Simulation summary

* reaction of Ni(tmeda)Cl₂* with Al(CH₃)₃* to form Ni(tmeda)Cl* and Al(CH₃)₃Cl* on Al/Ni-terminated NiAl(110), tmeda: tetramethylethylenediamine: harmonic transition-state theory on r2SCAN+rVV10//rev-vdW-DF2 (remark: the same calculation in rev-vdW-DF2 missed its lab check on barriers; close to its periodic image, so may depend on the cell's size; the path may rise further; only an estimate, as no saddle converged; further bonds break past the saddle) log10 of the forward rate constant in site⁻¹ s⁻¹ at 200 °C and unit coverages 8.8, log10 of the forward rate constant in site⁻¹ s⁻¹ at 300 °C and unit coverages 9.3, log10 of the forward rate constant in site⁻¹ s⁻¹ at 400 °C and unit coverages 9.7, log10 of the site-normalized backward rate constant in s⁻¹ at unit coverages, 300 °C 7.1
* surface dissociation step AlH₂Cl* + * → AlH₂* + Cl* on Al/Sc-terminated Al₃Sc(111): harmonic transition-state theory on r2SCAN+rVV10//rev-vdW-DF2 (remark: the same calculation in rev-vdW-DF2 missed its lab check on barriers; the saddle has no imaginary mode on a rigid slab) lg(k_fwd/s⁻¹) at 200 °C 11.3, lg(k_fwd/s⁻¹) at 300 °C 11.6, lg(k_fwd/s⁻¹) at 400 °C 11.7, log10 of the site-normalized backward rate constant in s⁻¹ at unit coverages, 300 °C 8.9, reactive sticking coefficient at 300 °C (log10) 0.0
* Ru(0001) surface reaction C4(star, ad) → CCC(ad) + C(ad), star-C4: three bare carbon atoms around a fourth: harmonic transition-state theory on optB88-vdW//rev-vdW-DF2 (remark: the same calculation in rev-vdW-DF2 missed its lab check on barriers) lg(k_fwd/s⁻¹) at 200 °C 6.6, lg(k_fwd/s⁻¹) at 300 °C 7.8, lg(k_fwd/s⁻¹) at 400 °C 8.6, log10 of the site-normalized backward rate constant in s⁻¹ at unit coverages, 300 °C 1.0
* the reaction SiF3* → SiF2* + F* on Mo(110): harmonic transition-state theory on optB88-vdW//rev-vdW-DF2 (remark: the same calculation in rev-vdW-DF2 missed its lab check on barriers) lg(k_fwd/s⁻¹) at 200 °C 7.1, lg(k_fwd/s⁻¹) at 300 °C 8.1, lg(k_fwd/s⁻¹) at 400 °C 8.8, log10 of the site-normalized backward rate constant in s⁻¹ at unit coverages, 300 °C 9.8
* reaction Ti(CH3CH(CH2)CH3)(N(CH3)2)2Cl* → Ti(CH3C(CH2)CH3)(N(CH3)2)2Cl* + H* on Al-terminated γ-TiAl(110): harmonic transition-state theory on RPBE//rev-vdW-DF2 (remark: further bonds break past the saddle) lg(k_fwd/s⁻¹) at 200 °C -0.8, lg(k_fwd/s⁻¹) at 300 °C 1.7, lg(k_fwd/s⁻¹) at 400 °C 3.4, log10 of the site-normalized backward rate constant in s⁻¹ at unit coverages, 300 °C 4.4
* splitting of C₂H₄(ads) into 2 CH₂(ads) fragments over Si-terminated tetragonal WSi₂ (112): harmonic transition-state theory on optB88-vdW//rev-vdW-DF2 (remark: the same calculation in rev-vdW-DF2 missed its lab check on barriers) lg(k_fwd/s⁻¹) at 200 °C -4.3, lg(k_fwd/s⁻¹) at 300 °C -1.2, lg(k_fwd/s⁻¹) at 400 °C 1.0, reactive sticking coefficient at 300 °C (log10) -6.9
* surface decomposition of HCN* to CH* + N* on the Si termination of NbSi₂(101̄2): harmonic transition-state theory on r2SCAN+rVV10//rev-vdW-DF2 (remark: the same calculation in rev-vdW-DF2 missed its lab check on barriers; the barrier may be far too high, as the path may not begin at the reactant's lowest pose) lg(k_fwd/s⁻¹) at 200 °C 2.8, lg(k_fwd/s⁻¹) at 300 °C 4.7, lg(k_fwd/s⁻¹) at 400 °C 6.0, reactive sticking coefficient at 300 °C (log10) 0.0
* Al/Ir-terminated IrAl(110): Al(Me-amd)Cl₂* -> AlCl₂* + Me-amd*, Me-amd: N,N'-dimethylacetamidinate: harmonic transition-state theory on RPBE//rev-vdW-DF2 lg(k_fwd/s⁻¹) at 200 °C 13.0, lg(k_fwd/s⁻¹) at 300 °C 13.0, lg(k_fwd/s⁻¹) at 400 °C 13.1, reactive sticking coefficient at 300 °C (log10) -6.8
* dissociation of CH₂NH₂* into CHNH₂* and H* on Si-terminated hexagonal MoSi₂(101̄1): harmonic transition-state theory on RPBE//rev-vdW-DF2 (remark: the surface itself rearranges) lg(k_fwd/s⁻¹) at 200 °C 5.4, lg(k_fwd/s⁻¹) at 300 °C 6.7, lg(k_fwd/s⁻¹) at 400 °C 7.7
* reaction AlCpI* → AlI* + (Cp)* on Al-terminated θ-CuAl2(001): harmonic transition-state theory on RPBE//rev-vdW-DF2 lg(k_fwd/s⁻¹) at 200 °C 6.9, lg(k_fwd/s⁻¹) at 300 °C 7.5, lg(k_fwd/s⁻¹) at 400 °C 8.0, log10 of the site-normalized backward rate constant in s⁻¹ at unit coverages, 300 °C 8.5
* CH₃CH₂CH₂C(a) → CH₃CH₂CHC(a) + H(a) on the W(110) facet: harmonic transition-state theory on RPBE//rev-vdW-DF2 lg(k_fwd/s⁻¹) at 200 °C 8.5, lg(k_fwd/s⁻¹) at 300 °C 9.3, lg(k_fwd/s⁻¹) at 400 °C 9.9, log10 of the site-normalized backward rate constant in s⁻¹ at unit coverages, 300 °C 8.3
* the reaction SiCl* → Cl* + Si* on Si-terminated PtSi(011) (axes b < a < c): harmonic transition-state theory on RPBE//rev-vdW-DF2 lg(k_fwd/s⁻¹) at 200 °C 7.8, lg(k_fwd/s⁻¹) at 300 °C 8.6, lg(k_fwd/s⁻¹) at 400 °C 9.2, log10 of the site-normalized backward rate constant in s⁻¹ at unit coverages, 300 °C 5.4
* the reaction CH3* → CH2* + H* on Co(0001): harmonic transition-state theory on optB88-vdW//rev-vdW-DF2 (remark: the same calculation in rev-vdW-DF2 missed its lab check on barriers) lg(k_fwd/s⁻¹) at 200 °C 7.2, lg(k_fwd/s⁻¹) at 300 °C 8.3, lg(k_fwd/s⁻¹) at 400 °C 9.1, log10 of the site-normalized backward rate constant in s⁻¹ at unit coverages, 300 °C 8.6
* the reaction Ir(MeCp)* + H* → Ir* + MeCpH* on Ir(211), MeCpH: 1-methylcyclopentadiene: harmonic transition-state theory on r2SCAN+rVV10//rev-vdW-DF2 (remark: the same calculation in rev-vdW-DF2 missed its lab check on barriers; the saddle is only one stage's, and another may be higher; the barrier may be too low, as DFT didn't follow the whole path; DFT didn't follow the whole path) log10 of the forward rate constant in site⁻¹ s⁻¹ at 200 °C and unit coverages -8.6, log10 of the forward rate constant in site⁻¹ s⁻¹ at 300 °C and unit coverages -5.1, log10 of the forward rate constant in site⁻¹ s⁻¹ at 400 °C and unit coverages -2.7, log10 of the site-normalized backward rate constant in s⁻¹ at unit coverages, 300 °C 0.2
* surface reaction SiI₃CH₃_ads → CH₃_ads + SiI₃_ads on C54 TiSi₂(111), Si termination: harmonic transition-state theory on rev-vdW-DF2 (remark: this method missed its lab check on barriers; only an estimate, as no saddle converged) lg(k_fwd/s⁻¹) at 200 °C 1.2, lg(k_fwd/s⁻¹) at 300 °C 3.4, lg(k_fwd/s⁻¹) at 400 °C 5.0, log10 of the site-normalized backward rate constant in s⁻¹ at unit coverages, 300 °C -1.3, reactive sticking coefficient at 300 °C (log10) -8.3
* the reaction CH3N(CH3)CH2C(CH2)O* → CH3N(CH3)CHC(CH2)O* + H* on Ni-terminated δ-Ni2Si(100) (axes b < a < c): harmonic transition-state theory on r2SCAN+rVV10//rev-vdW-DF2 (remark: the same calculation in rev-vdW-DF2 missed its lab check on barriers) lg(k_fwd/s⁻¹) at 200 °C 3.0, lg(k_fwd/s⁻¹) at 300 °C 5.1, lg(k_fwd/s⁻¹) at 400 °C 6.6, log10 of the site-normalized backward rate constant in s⁻¹ at unit coverages, 300 °C 7.0
* surface dissociation step CH₃CH(CH₃)O* + * → CH₃C(CH₃)O* + H* on N/Ti-terminated TiN(100): harmonic transition-state theory on r2SCAN+rVV10//rev-vdW-DF2 (remark: the same calculation in rev-vdW-DF2 missed its lab check on barriers) lg(k_fwd/s⁻¹) at 200 °C 0.2, lg(k_fwd/s⁻¹) at 300 °C 2.6, lg(k_fwd/s⁻¹) at 400 °C 4.3, log10 of the site-normalized backward rate constant in s⁻¹ at unit coverages, 300 °C 11.8
* reaction Co(EtCp)2* → Co(cyclo[C(CHCH3)CHCHCHCH])(EtCp)* + H* on Al/Co-terminated CoAl(110): harmonic transition-state theory on rev-vdW-DF2 (remark: this method missed its lab check on barriers) lg(k_fwd/s⁻¹) at 200 °C 7.3, lg(k_fwd/s⁻¹) at 300 °C 8.3, lg(k_fwd/s⁻¹) at 400 °C 9.0, log10 of the site-normalized backward rate constant in s⁻¹ at unit coverages, 300 °C 0.5, reactive sticking coefficient at 300 °C (log10) 0.0
* surface decomposition of SiBr₃I* to SiBr₂I* + Br* on the Si termination of Mo₃Si(110): harmonic transition-state theory on r2SCAN+rVV10//rev-vdW-DF2 (remark: the same calculation in rev-vdW-DF2 missed its lab check on barriers; DFT didn't follow the whole path) lg(k_fwd/s⁻¹) at 200 °C 11.5, lg(k_fwd/s⁻¹) at 300 °C 11.7, lg(k_fwd/s⁻¹) at 400 °C 11.8, log10 of the site-normalized backward rate constant in s⁻¹ at unit coverages, 300 °C -2.1, reactive sticking coefficient at 300 °C (log10) 0.0
* surface dissociation step HCO* + * → CH* + O* on Co/Si-terminated CoSi(100): harmonic transition-state theory on r2SCAN+rVV10//rev-vdW-DF2 (remark: the same calculation in rev-vdW-DF2 missed its lab check on barriers; the energy of spin polarization is rev-vdW-DF2's; the slab's lower magnetic state isn't used) lg(k_fwd/s⁻¹) at 200 °C 5.0, lg(k_fwd/s⁻¹) at 300 °C 6.4, lg(k_fwd/s⁻¹) at 400 °C 7.4, log10 of the site-normalized backward rate constant in s⁻¹ at unit coverages, 300 °C 1.6
* the reaction RhCl(CO)2* + H* → Rh(CO)2* + HCl* on Al/Rh-terminated RhAl(110): harmonic transition-state theory on rev-vdW-DF2 (remark: this method missed its lab check on barriers; only an estimate, as no saddle converged) log10 of the forward rate constant in site⁻¹ s⁻¹ at 200 °C and unit coverages -4.5, log10 of the forward rate constant in site⁻¹ s⁻¹ at 300 °C and unit coverages -1.2, log10 of the forward rate constant in site⁻¹ s⁻¹ at 400 °C and unit coverages 1.0, log10 of the site-normalized backward rate constant in s⁻¹ at unit coverages, 300 °C 3.7
* the reaction Al(CH3)* → Al* + CH3* on Cu(111): harmonic transition-state theory on optB88-vdW//rev-vdW-DF2 (remark: the same calculation in rev-vdW-DF2 missed its lab check on barriers) lg(k_fwd/s⁻¹) at 200 °C -3.1, lg(k_fwd/s⁻¹) at 300 °C -0.4, lg(k_fwd/s⁻¹) at 400 °C 1.5, log10 of the site-normalized backward rate constant in s⁻¹ at unit coverages, 300 °C 11.1
* surface reaction RhCl(CO)₂(ads) + Si(ads) → Rh(CO)₂(ads) + SiCl(ads) on Rh(211): harmonic transition-state theory on rev-vdW-DF2 (remark: this method missed its lab check on barriers; the barrier may be too low, as DFT didn't follow the whole path; a much lower path may exist) log10 of the forward rate constant in site⁻¹ s⁻¹ at 200 °C and unit coverages -4.0, log10 of the forward rate constant in site⁻¹ s⁻¹ at 300 °C and unit coverages -1.1, log10 of the forward rate constant in site⁻¹ s⁻¹ at 400 °C and unit coverages 0.9, log10 of the site-normalized backward rate constant in s⁻¹ at unit coverages, 300 °C -2.0
* NO* + * → N* + O* on Al-terminated Al₃Ti(110), with * a surface site: harmonic transition-state theory on r2SCAN+rVV10//rev-vdW-DF2 (remark: the same calculation in rev-vdW-DF2 missed its lab check on barriers) lg(k_fwd/s⁻¹) at 200 °C 12.0, lg(k_fwd/s⁻¹) at 300 °C 12.3, lg(k_fwd/s⁻¹) at 400 °C 12.4, log10 of the site-normalized backward rate constant in s⁻¹ at unit coverages, 300 °C -20.2
* the reaction CCHCHCHCHC* → CHCHCHC* + CHC* on Ru/Si-terminated CsCl-type RuSi(110): harmonic transition-state theory on RPBE//rev-vdW-DF2 lg(k_fwd/s⁻¹) at 200 °C -1.0, lg(k_fwd/s⁻¹) at 300 °C 1.5, lg(k_fwd/s⁻¹) at 400 °C 3.3, log10 of the site-normalized backward rate constant in s⁻¹ at unit coverages, 300 °C 8.9
* PH₃* -> PH₂* + H* on IrSi(011) with Si termination, in the b < a < c setting: harmonic transition-state theory on optB88-vdW//rev-vdW-DF2 (remark: the same calculation in rev-vdW-DF2 missed its lab check on barriers; the saddle has no imaginary mode on a rigid slab) lg(k_fwd/s⁻¹) at 200 °C 9.4, lg(k_fwd/s⁻¹) at 300 °C 10.0, lg(k_fwd/s⁻¹) at 400 °C 10.3, log10 of the site-normalized backward rate constant in s⁻¹ at unit coverages, 300 °C 5.4, reactive sticking coefficient at 300 °C (log10) 0.0
* conversion of adsorbed Hf(NH₂)I₂ to adsorbed Hf(HI)(NH)I on the Hf/N-terminated HfN(100) surface: harmonic transition-state theory on r2SCAN+rVV10//rev-vdW-DF2 (remark: the same calculation in rev-vdW-DF2 missed its lab check on barriers; the program warned about an electronic state) lg(k_fwd/s⁻¹) at 200 °C -11.4, lg(k_fwd/s⁻¹) at 300 °C -7.0, lg(k_fwd/s⁻¹) at 400 °C -3.9, log10(k_rev/s⁻¹) at 300 °C 11.3
* the reaction MoO2(NH3)Cl2* → MoO2(NH2)Cl2* + H* on Mo/N-terminated β-Mo2N(001): harmonic transition-state theory on rev-vdW-DF2 (remark: this method missed its lab check on barriers; only an estimate, as no saddle converged) lg(k_fwd/s⁻¹) at 200 °C -6.9, lg(k_fwd/s⁻¹) at 300 °C -3.5, lg(k_fwd/s⁻¹) at 400 °C -1.0, log10 of the site-normalized backward rate constant in s⁻¹ at unit coverages, 300 °C -1.9
* the reaction Ta(CH3C(CH2)CH3)Br4* → TaBr4* + CH3C(CH2)CH3* on Al-terminated Al3Ta(110): harmonic transition-state theory on r2SCAN+rVV10//rev-vdW-DF2 (remark: the same calculation in rev-vdW-DF2 missed its lab check on barriers) lg(k_fwd/s⁻¹) at 200 °C 6.6, lg(k_fwd/s⁻¹) at 300 °C 7.7, lg(k_fwd/s⁻¹) at 400 °C 8.5, log10 of the site-normalized backward rate constant in s⁻¹ at unit coverages, 300 °C -1.2
* decomposition of adsorbed Ta(NH₂)F₂ to adsorbed Ta(NH)F₂ and adsorbed H on the nitrogen-terminated (101̄1) face of ε-TaN: harmonic transition-state theory on RPBE//rev-vdW-DF2 lg(k_fwd/s⁻¹) at 200 °C 1.4, lg(k_fwd/s⁻¹) at 300 °C 3.4, lg(k_fwd/s⁻¹) at 400 °C 4.8, log10 of the site-normalized backward rate constant in s⁻¹ at unit coverages, 300 °C -6.4
* the reaction SiBrCl* → SiCl* + Br* on Si-terminated TaSi2(10-12): harmonic transition-state theory on optB88-vdW//rev-vdW-DF2 (remark: the same calculation in rev-vdW-DF2 missed its lab check on barriers) lg(k_fwd/s⁻¹) at 200 °C 10.7, lg(k_fwd/s⁻¹) at 300 °C 11.1, lg(k_fwd/s⁻¹) at 400 °C 11.3, log10 of the site-normalized backward rate constant in s⁻¹ at unit coverages, 300 °C 5.1
* the reaction SiF2I* → SiF2* + I* on Ni/Si-terminated NiSi(111): harmonic transition-state theory on RPBE//rev-vdW-DF2 lg(k_fwd/s⁻¹) at 200 °C 10.0, lg(k_fwd/s⁻¹) at 300 °C 10.4, lg(k_fwd/s⁻¹) at 400 °C 10.7, log10 of the site-normalized backward rate constant in s⁻¹ at unit coverages, 300 °C 5.1